PrCo3Cu2 in P6/mmm | r2SCAN | compression modulus: 118 GPa
PdZrO$_{3}$ in P4/mmm | r2SCAN | volume: 14.7 Å³ per atom
GeSi$_{2}$N$_{4}$ in R-3m | r2SCAN | magnetic moment: 0.00 μB per atom
BiGaTiS5 in P-1 | r2SCAN+rVV10 | volume: 22.1 Å³ per atom
Sr$_{2}$ZnCoO$_{4}$ in P2$_{1}$/m | r2SCAN+U | formation energy per atom: -2.28 eV atom⁻¹
Y2BiNiO6 in P1 | r2SCAN+U+rVV10 | calculated energy gap: 1.28 eV
Sc$_{4}$TiN$_{4}$ in I4/m | r2SCAN | compression modulus: 177 GPa
Zn$_{2}$AuInO$_{4}$ in P-6m2 | r2SCAN (remark: the crystal is unstable) | reaction energy for release of solid zinc: 2.86 eV per Zn atom
ThCo2 in I41/amd | the RPA on the volume (on r2SCAN's orbitals) | RPA equilibrium volume: 18.52 Å³ per atom
Ag$_{2}$CrSi in P4mm | r2SCAN | ρ$_{calc}$: 8.33 g/cm^3 | energy above the convex hull of competing phases: 48 meV per atom | crystal binding energy relative to isolated atoms: 3.54 eV atom⁻¹ | electronic density of states at the Fermi level N(E$_{F}$): 0.21 per eV per atom
HgNiO$_{3}$ in R-3 | r2SCAN | calculated minimum direct energy gap: 0.97 eV
SrCoO$_{2}$ in I-42d | r2SCAN+U | maximum altermagnetic spin splitting: 0.09 eV | avg. altermagnetic splitting ΔE$_{avg}$: 0.013 eV | energy gain of the most stable altermagnetic configuration over the lowest non-altermagnetic one: 2.3 meV per magnetic atom
Nb$_{4}$ZnSi$_{7}$ in C2 | r2SCAN | ρ$_{calc}$: 5.94 g/cm^3 | energy above the convex hull of competing phases: 46 meV per atom | crystal binding energy relative to isolated atoms: 5.45 eV atom⁻¹ | electronic density of states at the Fermi level N(E$_{F}$): 0.24 per eV per atom
HfMnGe in Pnma, (210) face | r2SCAN | electron work function: 4.38 eV
YMo in C2/m | r2SCAN | formation energy per atom: 0.10 eV atom⁻¹
SrHF in F-43m | r2SCAN | magnetic moment: 0.00 μB per atom
CoSi in C2/m | r2SCAN | magnetic moment: 0.00 μB per atom
MgBe$_{2}$As$_{2}$ in P-3m1 | r2SCAN | compression modulus: 82 GPa
Mn$_{2}$Co$_{4}$B$_{3}$ in Pmma | r2SCAN | formation energy per atom: -0.26 eV atom⁻¹
GeV$_{3}$OS$_{4}$ in P-1 | r2SCAN+rVV10 | volume: 16.5 Å³ per atom
Zn$_{2}$SiO$_{4}$ phase II | PBEsol | formation energy per atom: -2.07 eV atom⁻¹; vs measured: Zn2SiO4 (R-3): formation enthalpy = -1636.7 kJ/mol, or -2.4233 eV/atom (298 K)
BiCuVO$_{5}$ in P2$_{1}$/c | r2SCAN+rVV10 | ρ$_{calc}$: 6.15 g/cm^3 | crystal binding energy relative to isolated atoms: 5.01 eV atom⁻¹
Sr$_{3}$ScMoO$_{6}$ in R-3c | r2SCAN | elastic shear modulus: 64 GPa | Young's modulus E: 161 GPa
Cu$_{2}$O(SeO$_{4}$) in C2/c | r2SCAN+U+rVV10 | magnetic moment: 0.00 μB per atom